La6RuIr2Au in R3, no. 146 by DFT (r2SCAN) -> unscreened intraband plasma energy 2.09 eV, minimum Drude plasma frequency over polarization directions 2.03 eV, lowest plasmon frequency 11.09 eV, absorptance averaged over the solar spectrum in the opaque limit 47 %, daylight transmittance of a 10 nm film 26 %, hyperbolic window width 0.00 eV
MoCrAl in I4mm, no. 107 by DFT (r2SCAN) -> unscreened intraband plasma energy 2.45 eV, minimum Drude plasma frequency over polarization directions 2.02 eV, lowest plasmon frequency 19.65 eV, absorptance averaged over the solar spectrum in the opaque limit 45 %, daylight transmittance of a 10 nm film 14 %, hyperbolic window width 0.00 eV
Hf3ZrSi2 in Fmm2, no. 42 by DFT (r2SCAN) -> unscreened intraband plasma energy 3.53 eV, minimum Drude plasma frequency over polarization directions 2.75 eV, lowest plasmon frequency 18.38 eV, absorptance averaged over the solar spectrum in the opaque limit 46 %, daylight transmittance of a 10 nm film 26 %, hyperbolic window width 0.00 eV
Ir4Sn3Ge in Pm by DFT (r2SCAN) -> unscreened intraband plasma energy 5.51 eV, minimum Drude plasma frequency over polarization directions 4.08 eV, lowest plasmon frequency 18.11 eV, LSPR quality factor −ε′/ε″ (λ = 633 nm) 0.16, absorptance averaged over the solar spectrum in the opaque limit 42 %, daylight transmittance of a 10 nm film 28 %
Y3MgO in Pm-3m, no. 221 by DFT (r2SCAN) -> unscreened intraband plasma energy 3.01 eV, lowest plasmon frequency 8.84 eV, absorptance averaged over the solar spectrum in the opaque limit 49 %, daylight transmittance of a 10 nm film 24 %, mean ε2 over 800–2500 nm (interband only, no Drude term) 22
Ca3InGa2 in P4/mmm by DFT (r2SCAN) -> unscreened intraband plasma energy 6.25 eV, lowest plasmon frequency 11.28 eV, LSPR quality factor −ε′/ε″ (λ = 633 nm) 0.99, absorptance averaged over the solar spectrum in the opaque limit 31 %, daylight transmittance of a 10 nm film 41 %, hyperbolic window width 0.00 eV
Bi2Fe2O7 in Fd-3m, no. 227 by r2SCAN+U -> unscreened intraband plasma energy 1.87 eV, lowest plasmon frequency 9.41 eV, absorptance averaged over the solar spectrum in the opaque limit 71 %, daylight transmittance of a 10 nm film 51 %, mean ε2 over 800–2500 nm (interband only, no Drude term) 8.3
Ti2PdZn in I4/mmm, no. 139 by DFT (r2SCAN) -> unscreened intraband plasma energy 5.45 eV, minimum Drude plasma frequency over polarization directions 5.13 eV, lowest plasmon frequency 13.50 eV, LSPR quality factor −ε′/ε″ (λ = 633 nm) 0.13, absorptance averaged over the solar spectrum in the opaque limit 38 %, daylight transmittance of a 10 nm film 29 %